Calculated properties

According to hybrid DFT (HSE06), GaIn4P5 (#82) has a formation energy of -0.4 eV per atom. At the rev-vdW-DF2 level, W2Ti (#139) (remark: doubtful: it includes the strain energy of another functional's geometry) shows a formation energy of 0.0 eV per atom. At the DFT (LDA) level, Pt5P2 (C2/c) (remark: doubtful: it includes the strain energy of another functional's geometry) shows a formation energy of -0.4 eV per atom. According to PET-OMat-S (machine-learned potential), Ni5Pt6Mo (#71) has a formation energy of -0.2 eV per atom. According to DFT (r2SCAN), AgAu2VSe4 (P-42m) has a formation energy of -0.3 eV per atom. According to hybrid DFT (HSE06), Zr3B4 (#71) (remark: doubtful: it includes the strain energy of another functional's geometry) has a formation energy of -0.9 eV per atom. According to hybrid DFT (HSE06), SnLiRbBrCl5 (#1) has a formation energy of -1.5 eV per atom. According to MACE-MPA-0 (machine-learned potential), monoclinic LaS2 has a formation energy of -1.9 eV per atom. In the lab, LaS2 (phase not stated) shows a formation enthalpy of -145 kcal/mol (298 K). According to PET-OMat-S (machine-learned potential), Pb5SSe3Te (#107) has a formation energy of -0.5 eV per atom. According to r²SCAN+SOC, WMo2Si6 (Fmmm) has a formation energy of -0.4 eV per atom. According to DFT (r2SCAN), FePb2 (I4/mcm) has a formation energy of 0.3 eV per atom. According to DFT (r2SCAN), Mo6Nb5Ta (#71) has a formation energy of -0.1 eV per atom. At the DFT (PBEsol) level, Au9MnTaHf (#139) shows a formation energy of 0.0 eV per atom. At the DFT (PBEsol) level, Bi4Pd5Mg4 (#160) shows a formation energy of -0.5 eV per atom. At the hybrid DFT (HSE06) level, HgCdS2 (#122) shows a formation energy of -0.5 eV per atom. At the PET-OMat-S (machine-learned potential) level, MoV5 (#65) shows a formation energy of 0.0 eV per atom.